Computed values

- Sr7MgBi4I4 [#7]: HSE06 hybrid DFT theoretical band gap 1.62 eV
- YSb3Se6 (001) surface [#11]: r2SCAN+rVV10 surface energy 0.25 J/m²